DFT results

WVSe2Te2 (P3m1, #156) / HSE06 / net spin moment: 0.17 μ_B/atom
Ba3FeBi2O9 (P-3m1, #164), under +2.25% shear between [11-20] and [1-100] / PBEsol / net spin moment: 0.23 μ_B/atom